Within r²SCAN-L, neutral antisite Ir on the Ge sublattice (site 1 of 2) in strontium lanthanum iridium germanide SrLaIr4Ge4 (space group P4/mmm) (relative to the pure elements, supercell of 30 atoms) (remark: doubtful: it includes the strain energy of another functional's geometry) is found to have a formation enthalpy of 0.84 eV.

the strontium manganese silicide SrMnSi (space group P4/nmm) was studied in HSE06, where its calculated VBM–CBM gap equals 0.00 eV.

the sodium silver fluoride NaAgF4 (space group I4/mcm) was studied in HSE06, where its calculated maximum bandgap in the neighbourhood of the Fermi energy equals 4.374 eV and its calculated E_LUMO − E_HOMO equals 3.352 eV.

Within MACE-MPA-0+D3(BJ) (machine-learned potential), In5AsSb4 (space group I-4) is found to have a V/N of 33.5 A^3/atom.

Within r2SCAN, Zn incorporated on the In sublattice (site 1 of 2) in copper mercury indium sulfide Cu2HgIn2S5 (space group P1) (1/8 substitution) is found to have a ΔE_sub of 0.05 eV.

BaSr3O4 (space group Amm2) was studied in AM05 (remark: doubtful: the cell and its end members may not have kept one structure), where its mixing enthalpy with respect to P42/mnm BaO and P42/mnm SrO equals 8.515 meV/atom.

the magnesium silver tin telluride MgAg2SnTe4 (space group I-42m) was studied in LAK (remark: doubtful: it includes the strain energy of another functional's geometry), where its ΔHf equals -0.38 eV atom⁻¹.

Within PET-MAD-S 1.6 (machine-learned potential), Zn incorporated on the Ir sublattice in Y-Ir-Ag-In compound Y3Ir2AgIn3 (space group P31m) (1/6 substitution) is found to have a ΔE_sub of 0.38 eV.

The (001) surface of magnesium lead sulfide MgPb6S7 (space group C2/m) (d_slab = 9.1 Å) was studied in r2SCAN, where its ionization potential equals 4.77 eV.

Within r2SCAN, a neutral Pt-on-Ru antisite in Ti2RuPt5 (space group Pbam) (32-atom cell) is found to have a D(E) averaged from about 0.4 eV below to about 0.4 eV above EF of 0.472 states/eV per atom.

Within r2SCAN, a neutral Fe monovacancy (site 1 of 2) in iron aluminum germanide Fe6AlGe (space group P-6m2) (relative to the pure elements, supercell of 24 atoms) is found to have a formation enthalpy of 1.33 eV.

A neutral Nb monovacancy in Ta-Nb-W compound TaNbW2 (space group Pmmm) (relative to the pure elements, supercell of 32 atoms) was studied in SOGGA (remark: doubtful: it includes the strain energy of another functional's geometry), where its formation enthalpy equals 4.34 eV.

Nb incorporated on the Sn sublattice (site 1 of 3) in hafnium tin oxide HfSn3O8 (space group Cm) (1/9 substitution) was studied in r2SCAN (remark: doubtful: a missing or small moment may come from starting with too little spin, or none), where its calculated maximum bandgap in the neighbourhood of the Fermi energy equals 3.129 eV and its calculated E_LUMO − E_HOMO equals 0.000 eV.

Within LDA, NbMo3W2CN5 (space group Pm) is found to have a D(E) averaged from about 0.4 eV below to about 0.4 eV above EF of 0.423 states/eV per atom.

The (10-10) surface of scandium gallium aluminum oxide ScGaAl2O6 (space group P-3m1) (d_slab = 10.9 Å) was studied in LDA, where its ionization potential equals 6.35 eV.

A neutral As monovacancy (site 5 of 7) in indium gallium aluminum arsenide InGa5AlAs7 (space group R3m) (42-atom supercell) was studied in r2SCAN (remark: doubtful), where its net spin magnetization integrated over the cell equals 0.111 Bohr magnetons and its maximum atom-resolved spin moment equals 0.016 Bohr magnetons.

Within PET-OMat-S (machine-learned potential), ZrTiFe2H2 (space group C2/m) is found to have a ΔHf of -0.28 eV atom⁻¹.

Within PBEsol, the hafnium zirconium oxide Hf3Zr5O4 (space group Imm2) is found to have a calculated VBM–CBM gap of 0.00 eV.

Within r2SCAN, neutral antisite Mn on the Cl sublattice in HMnOCl (space group Cmc2_1) (32-atom supercell) is found to have an average outward movement of the atoms coordinating the defect site of 0.043 angstrom and a maximum atomic displacement in the host lattice of 0.829 angstrom.

Within HSE06, the Sr-Li-Au-Sn compound Sr3Li2AuSn3 (space group R32) is found to have a calculated VBM–CBM gap of 0.00 eV.

In incorporated on the Bi sublattice in GeBi2Te4 (space group R-3m) (1/8 substitution) was studied in GLLB-SC, where its calculated maximum bandgap in the neighbourhood of the Fermi energy equals 0.963 eV and its calculated E_LUMO − E_HOMO equals 0.963 eV. Experimentally, undoped GeBi2Te4 (R-3m) has a band gap of 0.23 eV.

the Hf-Ta-Mn compound Hf3TaMn4 (space group P4/mmm) was studied in PBEsol, where its lowest ω_opt(Γ) (< 0 if imaginary) equals 55.36 cm-1.

A (010) film of calcium lead telluride CaPb2Te3 (thickness ≈ 10 Å) was studied in HSE06, where its calculated Eg^dir equals 1.833 eV.

Within HISS, a (11-20) film of gadolinium boride GdB2 (about 8 Å thick, with scandium in place of the outermost gadolinium) is found to have a net magnetization of 1.44 μ_B/atom.